Computed values

ωB97M-V//PBE0-D3(BJ) run on gas-phase reaction [Cd(OtBu)2]2 → 2 Cd(OtBu)2 (remark: not checked against measurements) finished: dissociation enthalpy ΔH at 298 K = 173.8 kJ mol⁻¹, Gibbs free energy of reaction at 298 K and 1 bar = 112 kJ mol⁻¹, Gibbs free energy of reaction at 500 K and 1 bar = 67 kJ mol⁻¹, Gibbs free energy of reaction at 700 K and 1 bar = 22 kJ mol⁻¹
ωB97M-V//PBE0-D3(BJ) run on gas-phase reaction [BMe2(SH)]2 → 2 BMe2(SH) (remark: not checked against measurements) finished: dissociation enthalpy ΔH at 298 K = 17.4 kJ mol⁻¹, Gibbs free energy of reaction at 298 K and 1 bar = -49 kJ mol⁻¹, Gibbs free energy of reaction at 500 K and 1 bar = -91 kJ mol⁻¹, Gibbs free energy of reaction at 700 K and 1 bar = -131 kJ mol⁻¹
ωB97M(2)//PBE0-D3(BJ) run on gas-phase reaction [GaH2(NH2)]2 → 2 GaH2(NH2) (remark: not checked against measurements) finished: dissociation enthalpy ΔH at 298 K = 190.0 kJ mol⁻¹
PBE0-D3(BJ) run on the gas-phase reaction [BiCl3]2 → 2 BiCl3 (remark: not checked against measurements) finished: dissociation enthalpy ΔH at 298 K = 47.9 kJ mol⁻¹, entropy change of the reaction at 298 K and 1 bar = 154 J/(mol K)
ωB97M(2)//PBE0-D3(BJ) run on gas-phase reaction [TaMe5]2 → 2 TaMe5 (remark: not checked against measurements; the dimer is a loose pair) finished: dissociation enthalpy ΔH at 298 K = 12.5 kJ mol⁻¹
PBE0-D3(BJ) run on gas-phase reaction [AlH2(OH)]2 → 2 AlH2(OH) (remark: not checked against measurements) finished: dissociation enthalpy ΔH at 298 K = 232.0 kJ mol⁻¹, entropy change of the reaction at 298 K and 1 bar = 183 J/(mol K)
ωB97M(2)//PBE0-D3(BJ) run on gas-phase reaction [Mg(NHMe)2]2 → 2 Mg(NHMe)2 (remark: not checked against measurements) finished: dissociation enthalpy ΔH at 298 K = 254.5 kJ mol⁻¹
rev-vdW-DF2//PBE0-D3(BJ) run on the gas-phase reaction Ta3F15 → 3 TaF5 (remark: not checked against measurements) finished: ΔH_diss at 298 K = 163.5 kJ mol⁻¹
ωB97M(2)//PBE0-D3(BJ) run on gas-phase reaction Co2Cl4 → 2 CoCl2 (remark: not checked against measurements; a ground state's spin is unsure) finished: ΔH_diss at 298 K = 124.8 kJ mol⁻¹
CCSD(T)//PBE0-D3(BJ) run on gas-phase reaction [Mg(CF3)2]2 → 2 Mg(CF3)2 (remark: not checked against measurements; a species has a lower, rearranged form) finished: dissociation enthalpy ΔH at 298 K = 206.6 kJ mol⁻¹
ωB97M-V//PBE0-D3(BJ) run on gas-phase reaction [InHCl2]2 → 2 InHCl2 (remark: not checked against measurements) finished: dissociation enthalpy ΔH at 298 K = 127.6 kJ mol⁻¹, Gibbs free energy of reaction at 298 K and 1 bar = 77 kJ mol⁻¹, Gibbs free energy of reaction at 500 K and 1 bar = 40 kJ mol⁻¹, Gibbs free energy of reaction at 700 K and 1 bar = 4 kJ mol⁻¹
PBE0-D3(BJ) run on gas-phase reaction [LiBr]2 → 2 LiBr finished: dissociation enthalpy ΔH at 298 K = 203.5 kJ mol⁻¹, entropy change of the reaction at 298 K and 1 bar = 133 J/(mol K)
CCSD(T)//PBE0-D3(BJ) run on gas-phase reaction [GaH2(OiPr)]2 → 2 GaH2(OiPr) (remark: not checked against measurements) finished: dissociation enthalpy ΔH at 298 K = 199.2 kJ mol⁻¹
PBE0-D3(BJ) run on the gas-phase reaction [GaH2(vinyl)]2 → 2 GaH2(vinyl) (remark: not checked against measurements) finished: dissociation enthalpy ΔH at 298 K = 95.6 kJ mol⁻¹, entropy change of the reaction at 298 K and 1 bar = 179 J/(mol K)
ωB97M-V//PBE0-D3(BJ) run on gas-phase reaction [TiI4]2 → 2 TiI4 (remark: not checked against measurements; the dimer is a loose pair) finished: dissociation enthalpy ΔH at 298 K = 20.8 kJ mol⁻¹, Gibbs free energy of reaction at 298 K and 1 bar = -29 kJ mol⁻¹, Gibbs free energy of reaction at 500 K and 1 bar = -68 kJ mol⁻¹, Gibbs free energy of reaction at 700 K and 1 bar = -107 kJ mol⁻¹
ωB97M(2)//PBE0-D3(BJ) run on the gas-phase reaction [AlCl2(NH2)]2 → 2 AlCl2(NH2) (remark: not checked against measurements) finished: dissociation enthalpy ΔH at 298 K = 276.6 kJ mol⁻¹
ωB97M(2)//PBE0-D3(BJ) run on gas-phase reaction [Ga(NH2)]2 → 2 Ga(NH2) (remark: not checked against measurements) finished: dissociation enthalpy ΔH at 298 K = 81.1 kJ mol⁻¹
CCSD(T)//PBE0-D3(BJ) run on gas-phase reaction [MoO2Cl2]2 → 2 MoO2Cl2 (remark: not checked against measurements; the dimer is a loose pair) finished: dissociation enthalpy ΔH at 298 K = 26.9 kJ mol⁻¹
r2SCAN-D4//PBE0-D3(BJ) run on gas-phase reaction [WEt5]2 → 2 WEt5 (remark: not checked against measurements; a ground state's spin is unsure; the dimer is a loose pair) finished: dissociation enthalpy ΔH at 298 K = 20.5 kJ mol⁻¹
PBE0-D3(BJ) run on the gas-phase reaction [BaCl2]2 → 2 BaCl2 (remark: not checked against measurements) finished: dissociation enthalpy ΔH at 298 K = 219.6 kJ mol⁻¹, entropy change of the reaction at 298 K and 1 bar = 176 J/(mol K)
PBE0-D3(BJ) run on gas-phase reaction [B(nPr)3]2 → 2 B(nPr)3 (remark: not checked against measurements; the dimer is a loose pair) finished: dissociation enthalpy ΔH at 298 K = 36.2 kJ mol⁻¹, entropy change of the reaction at 298 K and 1 bar = 185 J/(mol K)
r2SCAN-D4//PBE0-D3(BJ) run on the gas-phase reaction [GaH2(SMe)]2 → 2 GaH2(SMe) (remark: not checked against measurements) finished: dissociation enthalpy ΔH at 298 K = 149.7 kJ mol⁻¹
CCSD(T)//PBE0-D3(BJ) run on gas-phase reaction [Rh(CO)4]2 → 2 Rh(CO)4 (remark: not checked against measurements; the dimer is a loose pair) finished: dissociation enthalpy ΔH at 298 K = 182.0 kJ mol⁻¹
r2SCAN-D4//PBE0-D3(BJ) run on gas-phase reaction [La(NEtMe)3]2 → 2 La(NEtMe)3 (remark: not checked against measurements) finished: dissociation enthalpy ΔH at 298 K = 190.0 kJ mol⁻¹